formula; symmetry; case; method; remark; formation energy [eV]
hexagonal AuTi4C2As; #187; neutral carbon vacancy defect, 32-atom supercell, referenced to the pure elements; HSE06; doubtful: it includes the strain energy of another functional's geometry; 2.89
tetragonal Ag4Ba2SbAs3; #115; neutral arsenic vacancy defect (4-fold site), 30-atom supercell, referenced to the pure elements; r2SCAN; -; 0.25
monoclinic intermetallic Ta3WCu4Al4; #8; neutral copper antisite on the aluminum site (next to 2 Al, 4 Cu and 6 Ta), 36-atom supercell, referenced to the pure elements; r2SCAN; -; 1.09
rhombohedral intermetallic Ru5Rh; #155; neutral rhodium vacancy defect, 24-atom cell, Ru-rich growth conditions; PBEsol; -; 2.96
cubic intermetallic LaYAl2; #225; neutral boron at an interstitial site, 32-atom supercell, referenced to the pure elements; r2SCAN+SOC; -; 0.86
NaBaGaF6; P312; neutral H interstitial, 27-atom cell, from the pure elements; PBEsol; -; 2.35
Cs2TiSb2; Ibam; neutral Sb vacancy, 30-atom cell, from the pure elements; PBEsol; -; 2.64
triclinic intermetallic Y3NiAl3; #2; neutral nickel self-interstitial, 28-atom supercell, referenced to the pure elements; vdW-DF-C09; doubtful: it includes the strain energy of another functional's geometry; 0.04